DFT results

At the r2SCAN+rVV10 with HSE06 band edges level, Se vacancy in Ag2CdSiTe2Se2 (space group C2) (in the growth that favours it most) shows a formation energy with Fermi level in mid gap of 1.16 eV.